Computed values

Formula, Space group, Theory, Remark, Average Fermi velocity [10⁵ m/s]
RuIr3, "Pmmm, no. 47", vdW-DF2, doubtful, 4.792